Q: What does DFT (r2SCAN) give for HfTiMnCo (P4mm)?
A: The log-log slope of magnetic moment versus volume is 2.92 and the bulk modulus B is 167 GPa.

Q: What does DFT (r2SCAN) give for Fe$_{3}$Ge (Pm-3n)?
A: The log-log slope of magnetic moment versus volume is 0.61 and the bulk modulus B is 154 GPa.

Q: What does DFT (r2SCAN) give for Ca$_{2}$MnNi$_{3}$Ge$_{4}$ (P-4m2)?
A: The log-log slope of magnetic moment versus volume is 0.73 and the bulk modulus B is 95.2 GPa.

Q: What does r2SCAN+U give for La$_{2}$Mo$_{2}$O$_{7}$ (Pnnm)?
A: The log-log slope of magnetic moment versus volume is 2.77 and the bulk modulus B is 128 GPa.

Task: estimate the DFT (r2SCAN) result for Ti$_{5}$Co$_{3}$ (P4/mmm).
Answer: log-log slope of magnetic moment versus volume 2.05 and bulk modulus B 143 GPa

Task: estimate the DFT (r2SCAN) result for Y5Zn (C2/m).
Answer: log-log slope of magnetic moment versus volume 1.90 and bulk modulus B 42.6 GPa

Task: estimate the DFT (r2SCAN) result for Zr$_{4}$FeAg (P4/mcc).
Answer: log-log slope of magnetic moment versus volume 5.89 and bulk modulus B 99.1 GPa

Q: What does DFT (r2SCAN) give for NbNi4Pt (F-43m)?
A: The log-log slope of magnetic moment versus volume is 2.51 and the bulk modulus B is 248 GPa.